Within r²SCAN on r²SCAN+rVV10 geometries, a surface Ga atom (bonded to 3 O, and to Br of the adsorbate; 0.1 Å below the adsorbate-free surface's top heavy atom; Ga-O 1.76 to 1.87 Å, Ga-adsorbate Br 2.57 Å) beside reacted HBr (split into Br (on Ga) and H (on O)) on β-Ga$_{2}$O$_{3}$ (010) surface without adsorbates (0.73 nm⁻² coverage) (remark: the surface is metastable, as it has a lower form; other products may be lower) is found to have a ground-state Bader charge of Ga of 1.79 e and a Ga Bader charge (core-hole state, incl. hole charge) of 2.12 e.
Within r²SCAN, Be on Ga's site next to P on N's site in wurtzite GaN (P63mc) (charge +1) is found to have a Bader charge of one Ga atom 3.3 Å from the defect center of 1.62 e, a Bader charge of one Ga atom 3.5 Å from the defect center of 1.62 e, a Bader charge of one Ga atom 3.6 Å from the defect center of 1.61 e, a Bader charge of one N atom 3.6 Å from the defect center of -1.60 e, a Bader charge of one Ga atom 3.7 Å from the defect center of 1.61 e and a Bader charge of one Ga atom 3.8 Å from the defect center of 1.52 e.